Simulation summary

TiZrO4 (Pmmm), uniaxially strained by -1% along [001] by PBE → hole effective mass mh* harmonically averaged over directions 2.279 m_0, energy relative to the unstrained structure 1.459 meV per atom, longitudinal stress in uniaxial tension (+) or compression (−) -3.600 GPa